tetragonal Mo2Au (I4/mmm, #139), at 20 gigapascals by hybrid DFT (HSE06) → calculated VBM–CBM gap 0.00 eV